Crystal	Functional	Remark	d_min(Cu-Cu) [Å]
Σ41 (540)[001] symmetric tilt grain boundary in fcc Cu	DFT (r2SCAN)	a lower structure may exist; may depend on the cell's size	2.29